Computed values

HSE03 gives KLaSn2Se6 (P4/mmm, no. 123) a calculated VBM–CBM gap of 0.00 eV.
rev-vdW-DF2 predicts that InI (Cmcm, no. 63) (+0.8% uniaxial strain along [010]) has a calculated VBM–CBM gap of 1.30 eV.
PW91 predicts that MnSb (P6_3/mmc, no. 194) (at 7.5 GPa) has a calculated VBM–CBM gap of 0.00 eV.
LDA gives berlinite-type BPO4 a calculated VBM–CBM gap of 7.06 eV.
HSE06@PBE predicts that AlN (P63/mmc) (at 1.5 GPa) has a calculated VBM–CBM gap of 3.01 eV. In experiments on AlN (wurtzite, P63mc) at ambient pressure, the band gap is 6.2 eV (298 K).
r²SCAN gives CdFe2O4 (I4_1/amd, no. 141) (+3% shear strain between [110] and [001]) a calculated VBM–CBM gap of 1.01 eV. In the lab, CdFe2O4 (Fd-3m) shows a band gap of 2.3 eV (n-type electrode).
r²SCAN0 gives SbScSe2Te (R3m, no. 160) a calculated VBM–CBM gap of 1.33 eV.
PBE+D3(BJ) predicts that NbW2TiSe8 (P3m1, no. 156) has a calculated VBM–CBM gap of 0.00 eV.